When an O vacancy with one H 3.1 Å away (charge 0; as H on metal; the missing O was bonded to 2 In and 2 Ga; the metals nearest to the vacant site are Zn at 2.2 Å, In at 2.2 Å, In at 2.3 Å, In at 2.5 Å and Ga at 3.6 Å) in amorphous mixed oxide of indium, gallium and zinc in the atomic proportions 3:2:1 is calculated with HSE06 hybrid DFT (remark: not checked against measurements; a learned potential made the glass; a separate and much higher structure than the next lower charge's; it may ionize in a larger cell), the energy relative to the average of the two neighboring charge states (positive if this form is never stable) is 2.15 eV.
We ran HSE06+D3(BJ)//r2SCAN+rVV10 on a supported Mn_4 cluster on 1L HfS2 (1T polytype) (lowest form found, unreacted with the surface) (remark: the same calculation in r2SCAN+rVV10 missed its lab check; the program warned about an electronic state; its magnetic state differs between methods) and found that its cluster binding energy per atom vs. separated adatoms on the surface (positive = bound) is -0.06 eV, its average binding energy per atom of the supported cluster, free-atom reference (positive = bound) is 1.89 eV and its fragmentation energy into adsorbed clusters of 2 and 2 atoms is 0.45 eV.
When a bilayer of H-MoSeTe (Se-Mo-Te from the bottom) on H-MoSeTe (Te-Mo-Se from the bottom) with its upper layer shifted 1/6 of the cell's long diagonal from AbA AcA stacking (sites lettered from the bottom, anions in capitals, AbA BaB is at 1/3) is calculated with r2SCAN+rVV10 (remark: not checked against measurements), the energy relative to AbA BaB stacking is 50.30 meV per unit cell and the vertical distance between the nearest atomic planes of adjacent layers is 3.544 Å.
We ran r2SCAN ΔSCF on r2SCAN+rVV10 geometries on a Ga atom (bonded to 3 I, and to O of the surface) of intact adsorbed GaI3 on α-cristobalite SiO2(101) slab with single (Q3) silanols at a coverage of 4.9 nm⁻² (coverage 0.61 per nm²) (remark: not checked against measurements) and found that its EB(Ga 2p3/2) − EB(Ga 2p3/2 of Ga bonded to 3 I in gas-phase GaI3) is -0.98 eV, its initial-state contribution to the gallium 2p3/2 chemical shift from gallium with 3 bonded iodine neighbours in GaI3 vapour is -0.56 eV and its screening contribution to the Ga 2p3/2 binding energy shift with respect to Ga bound to 3 I atoms in gaseous GaI3 is -0.42 eV.